We ran r2SCAN+rVV10 on Mn/1H-MoTe$_{2}$ free-standing monolayer with one Te2 double vacancy, both Te atoms of a column removed (one Mn atom) (most stable binding configuration) and found that its distance from the sheet's mid-plane is 1.92 Å, its Bader charge of Mn is 0.52 e, its Hirshfeld moment of Mn is 3.97 μB, its net spin moment is 3 μB and its shortest Mn-Mo distance is 2.59 Å. We ran r2SCAN+rVV10 on a single Ti adatom on freestanding graphene with one C vacancy, lattice expanded 4% in both in-plane directions (at the saddle point for penetration through the sheet) (remark: the saddle is unconfirmed) and found that its distance from the sheet's mid-plane is 0.00 Å, its Bader charge of Ti is 1.78 e, its Hirshfeld moment of Ti is 0.00 μB, its net spin moment is 0 μB, its shortest Ti-C distance is 1.84 Å and its deformation energy of the sheet is 1.12 eV.